Computed values

r²SCAN+rVV10 predicts that C10H10FeN4O10 in P-1, No. 2 has an electric field gradient V_zz at Fe of 18.0 ×10²¹ V/m² and a η_Q(Fe) of 0.36.